Calculated properties

With r2SCAN, we obtain for the (111) surface of ScFeC2 (P4/nmm) (ending in C over ScC) a γ_surf of 1.6 J/m2.
With r²SCAN+U, we obtain for the (100) MnNiO2F2 surface (#13) (terminated by a half layer of F, with a half layer of Ni, a half layer of F and O beneath) a γ_surf of 1.1 J/m2.
With r2SCAN, we obtain for the (210) surface of FeB-type HfSi (Pnma) (ending in Si over Hf) a γ_surf of 1.6 J/m2.
Calculations on the (110) Ni5La2B4 surface (#12) (B-terminated, with Ni beneath) with r2SCAN yield a γ_surf of 1.7 J/m2.
With r2SCAN, we obtain for the (110) Ni8Co surface (#139) (terminated by 3 Ni, with CoNi2 beneath) a γ_surf of 2.6 J/m2.
With r²SCAN+rVV10, we obtain for the (100) stibnite Sb2S3 surface (#62) (S-terminated, with Sb beneath) a γ_surf of 0.2 J/m2.
With r2SCAN, we obtain for the (110) beta-Ta3Ge surface (Ta-terminated, with Ta and TaGe beneath) a γ_surf of 2.1 J/m2.
Calculations on the (100) CrCaOTe2 surface (#12) (Ca-terminated, with OTe beneath) with r2SCAN yield a γ_surf of 0.5 J/m2.
Calculations on the (10-10) Hg3Li surface (#194) (LiHg-terminated, with 2 Hg beneath) with r2SCAN yield a γ_surf of 0.3 J/m2.
Calculations on the (001) C6H7BrN2O3Pb surface (#14) (H-terminated, with 2 H (out of H2N), N (out of H2N), C and C beneath) with r²SCAN+rVV10 yield a γ_surf of 0.2 J/m2.
Calculations on the (101) surface of Sc4HfAg3 (P4/mmm) (ending in half a plane of Ag over Sc and Ag) with r2SCAN yield a γ_surf of 1.5 J/m2.
Calculations on the (10-110) surface of Ti5C4N (R-3m) (ending in Ti5C4N over Ti5C4N) with r2SCAN yield a γ_surf of 1.7 J/m2.
With r2SCAN, we obtain for the (10-11) CaAs2O6 surface (#162) (O-terminated, with O and As beneath) a γ_surf of 0.9 J/m2.
Calculations on the (11-20) SnBaF6 surface (#148) (F-terminated, with F, F and BaSn beneath) with r2SCAN yield a γ_surf of 0.3 J/m2.
With r²SCAN+rVV10, we obtain for the (001) BeH4P2O4 surface (#92) (H-terminated, with P beneath) a γ_surf of 0.2 J/m2.
With r2SCAN, we obtain for the (001) URb2O4 surface (#139) (Rb-terminated, with O beneath) a γ_surf of 0.2 J/m2.